First-principles data

6.25 cat.% Al + 3.12 cat.% Si co-doped tetragonal ZrO<sub>2</sub> (P42/nmc) with compensating O vacancies on 1.56% of O sites, stress-free, one quasi-random Zr29Al2SiO63 cell / r²SCAN+rVV10 (remark: this method missed its lab check; the polar phase is strongly distorted) / energy relative to the polar Pca21 phase -35.5 meV per formula unit
amorphous In-Zn oxide (In:Zn = 2:1), O atom (bonded to 3 In; 3.00 Å from the defect) (the lower in coupling of 2 such) at an O vacancy (charge +2; the missing O was bonded to 3 In and 1 Zn; nearest metals Zn at 2.0 Å, In at 2.4 Å, In at 2.5 Å, In at 2.6 Å and In at 3.3 Å) / LAK on r²SCAN geometries (remark: such values missed their lab check; a learned potential made the glass) / quadrupole coupling C_Q of ¹⁷O -3.93 MHz
reaction Rh(Me-amd)(CO)2* → Rh(CO)2* + Me-amd* on Rh(111) precovered with 15.9 Zn per nm², 1.57 nm² cell, Me-amd: N,N'-dimethylacetamidinate / harmonic transition-state theory on RPBE//rev-vdW-DF2 (remark: the saddle is mainly another motion than the bond's breaking; may be too fast, as any rise to the separated fragments isn't counted; the reactant is unbound in this method, so this means little) / log10 of the forward rate constant in s⁻¹ (200 °C) 10.5 / log10 of the forward rate constant in s⁻¹ (300 °C) 10.9 / log10 of the forward rate constant in s⁻¹ (400 °C) 11.1
hydroxylated α-cristobalite SiO<sub>2</sub>(101) (single silanols, 4.9 OH/nm²), band of the O-H stretch of weakly hydrogen-bonded OH bonded to Si (the higher in wavenumber of 2 such; 2 modes per cell) at the reacting site before the step O-H* + GaMe3 → O-GaMe2* + CH4, 1.6 nm² cell / rev-vdW-DF2 (remark: not checked against measurements) / infrared intensity (per cell, field normal to the surface) 6.0 km/mol